r²SCAN0 predicts that Mg2SeTe in R3m has a theoretical Eg of 3.58 eV.